Calculated properties

crystal, space group, system, functional, remark, result
PtAu, P4/nmm, "(001) surface, 8.1 Å film", DFT-HSE06, -, N(E) within ~0.2 eV of E_F 0.609 states/eV per atom
ThCr2Si2-type BaRu2As2 (101), -, 7.8 Å slab, DFT-PBEsol, -, N(E) within ~0.2 eV of E_F 0.962 states/eV per atom
tetragonal Ba2Nb5O9, P4/mmm, "Hf_Ba, 1-in-4 replacement", DFT-r2SCAN, -, unit-cell edge length a 4.196 Å; lattice constant c 12.02 Å; average bond length at the dopant site (12 nearest neighbors) 2.791 Å; volumetric strain based on volume per atom -1.033 %
zinc-blende cadmium sulfide, -, "Si_Cd, 1-in-16 replacement", DFT-r2SCAN, -, unit-cell edge length a 5.883 Å; average bond length at the dopant site (4 nearest neighbors) 2.531 Å; volumetric strain based on volume per atom 0.246 %
Nb4AlC3 MAX phase, -, "O_C (site 1 of 2), doped with 16.7% oxygen", DFT-HSE06, -, N(E) within ~0.4 eV of E_F 0.291 states/eV per atom
orthorhombic MnZn4Ga8, Immm, -, DFT-r2SCAN, -, net spin moment 0.23 μB per atom
tetragonal Zr4NiBi2 (101), I4/mcm, 11.5 Å slab, vdW-DF3-opt2, doubtful: it includes the strain energy of another functional's geometry, surface energy σ 1.56 J/m2
tetragonal FePt2Zn, P4/mmm, -, DFT (LDA), -, N(E) within ~0.2 eV of E_F 0.512 states/eV per atom; average v_F 5.209 10⁵ m/s; spin polarization around the Fermi energy -34.49 %; highest spin magnetic moment among all atomic sites 2.842 μB